Simulation summary

Within DFT (r2SCAN), BaAl$_{2}$Ti$_{2}$O$_{8}$ in P$\bar{3}$ is found to have a root mean square atomic displacement (O, ∥ c, 298 K) of 0.110 angstrom and an rms displacement of O perpendicular to c at 298 K of 0.116 angstrom.
fresnoite-type Ba$_{2}$TiGe$_{2}$O$_{8}$ in P4bm was studied in DFT (r2SCAN), where its clamped-ion dielectric permittivity ε(∞) equals 3.28, its lattice contribution to the static dielectric constant equals 18.0, its real part of the refractive index equals 1.81, its birefringence δ equals 0.034, its sub-gap reflectivity R equals 0.083 and its electronic part of the polarisability (α$_{el}$) equals 21.2 Å³ per formula unit.
Within DFT (r2SCAN), LaEr$_{3}$S$_{6}$ in P2$_{1}$/m is found to have a mean longitudinal optical phonon energy of 37 meV.
KAg$_{2}$PS$_{4}$ in I$\bar{4}$2m was studied in hybrid DFT (HSE06), where its clamped-ion dielectric permittivity ε(∞) equals 4.97, its real part of the refractive index equals 2.23, its birefringence δ equals 0.134, its sub-gap reflectivity R equals 0.145 and its electronic part of the polarisability (α$_{el}$) equals 24.7 Å³ per formula unit.
Mobile holes (h⁺) in Bi$_{3}$O$_{4}$Cl in C2/c was studied in r²SCAN + spin-orbit coupling, where its Seebeck coefficient at 900 K and a carrier concentration of 1e+18 cm⁻³ equals 773 μV/K, its Seebeck coefficient at 900 K and a carrier concentration of 1e+19 cm⁻³ equals 575 μV/K, its Seebeck coefficient at 900 K and a carrier concentration of 1e+20 cm⁻³ equals 376 μV/K and its Seebeck coefficient at 900 K and a carrier concentration of 1e+21 cm⁻³ equals 175 μV/K.
Sc$_{2}$(TeO$_{3}$)$_{3}$ in P2$_{1}$/c was studied in DFT (r2SCAN), where its highest polar LO phonon frequency equals 836 1/cm.
Within r²SCAN + spin-orbit coupling, n-type conduction in MgSnN$_{2}$ in I$\bar{4}$2d is found to have a Seebeck coefficient at 900 K and a carrier concentration of 1e+18 cm⁻³ of -417 μV/K, a Seebeck coefficient at 900 K and a carrier concentration of 1e+19 cm⁻³ of -227 μV/K and a Seebeck coefficient at 900 K and a carrier concentration of 1e+20 cm⁻³ of -84 μV/K.
Within r²SCAN+U and HSE06, Ca$_{2}$MnCrO$_{6}$ in P$\bar{1}$ is found to have a clamped-ion dielectric permittivity ε(∞) of 6.83, a lattice contribution to the static dielectric constant of 40.0, a real part of the refractive index of 2.61, a birefringence δ of 0.074, a sub-gap reflectivity R of 0.199 and an electronic part of the polarisability (α$_{el}$) of 16.4 Å³ per formula unit.
Cr$_{2}$S$_{3}$ in P2$_{1}$/m was studied in DFT (r2SCAN), where its mean on-site interatomic force constant (IFC) for Cr equals 182 N/m and its mean on-site interatomic force constant (IFC) for S equals 151 N/m.
GaAlP$_{2}$S$_{8}$ in P222 was studied in DFT (r2SCAN), where its powder d$_{eff}$ equals 0.55 pm/V, its largest second-harmonic generation d coefficient for all-parallel polarisations equals 0.75 pm/V and its Miller's delta equals 0.021 pm/V.
Within DFT (r2SCAN), L21 Ni$_{2}$VAl is found to have a F$_{vib}$ including zero-point energy at 50 K of 36 meV atom⁻¹, a F$_{vib}$ including zero-point energy at 100 K of 33 meV atom⁻¹, a F$_{vib}$ including zero-point energy at 200 K of 16 meV atom⁻¹, a F$_{vib}$ including zero-point energy at 298 K of -12 meV atom⁻¹, a F$_{vib}$ including zero-point energy at 600 K of -138 meV atom⁻¹ and a F$_{vib}$ including zero-point energy at 1000 K of -363 meV atom⁻¹.
Within HSE06 + spin-orbit coupling, n-type conduction in InNbB$_{2}$O$_{6}$ in Pmn2$_{1}$ is found to have a maximum S²σ/τ at 300 K for abs(S) ≥ 100 μV/K of 4.9 ×10¹⁰ W/(m K² s).
Within DFT (r2SCAN), BaCuSi$_{2}$P$_{3}$ in P2$_{1}$/m (remark: without LO-TO splitting) is found to have a highest optical phonon frequency at Γ of 516 1/cm.
Ce$_{2}$SiO$_{4}$Te in Pbcm was studied in r²SCAN+U, where its Ce a-axis RMS displacement at 298 K equals 0.073 angstrom, its RMS atomic displacement (Ce, b axis, 298 K) equals 0.084 angstrom, its root mean square atomic displacement (Ce, ∥ c, 298 K) equals 0.085 angstrom, its Si a-axis RMS displacement at 298 K equals 0.063 angstrom, its RMS atomic displacement (Si, b axis, 298 K) equals 0.071 angstrom and its root mean square atomic displacement (Si, ∥ c, 298 K) equals 0.066 angstrom.
Ca$_{3}$Ga$_{2}$P$_{4}$ in Pnnm was studied in DFT (r2SCAN), where its highest polar LO phonon frequency equals 379 1/cm.
Within DFT (r2SCAN), LaAl$_{3}$(BO$_{3}$)$_{4}$ in R32 is found to have a clamped-ion dielectric permittivity ε(∞) of 3.16, a lattice contribution to the static dielectric constant of 9.96, a real part of the refractive index of 1.78, a birefringence δ of 0.078, a sub-gap reflectivity R of 0.078 and an electronic part of the polarisability (α$_{el}$) of 18.6 Å³ per formula unit.